At the r²SCAN level, CSi3 (space group P-3m1) shows an electronic density of states near the Fermi level (within about 0.2 eV) of 0.154 states/eV per atom.

At the r²SCAN level, Al4Pd5Sc (space group P4/mmm) shows an electronic density of states near the Fermi level (within about 0.2 eV) of 0.396 states/eV per atom.

At the r2SCAN+rVV10 level, BaPd5 (space group P6/mmm) shows an electronic density of states near the Fermi level (within about 0.2 eV) of 0.893 states/eV per atom.

At the rSCAN level, ScCuSi (space group P63/mmc) (+1.6% biaxial strain in the (0001) plane) shows an electronic density of states near the Fermi level (within about 0.2 eV) of 0.389 states/eV per atom, an E_strained − E_unstrained of 5.942 meV/atom and an average in-plane stress (tensile positive) of 3.842 GPa.